Crystal, Case, Functional, Remark, Forward barrier height [eV]
Si dangling bond backed by two O and one Si near the SiO₂/Si(110) interface, "1.4 Å into the amorphous SiO2 from interface 1, total charge 0, reaction: Si-H + HCl → Si-Cl + H2", r2SCAN+rVV10, one path at one site in one model; not checked against measurements, 1.27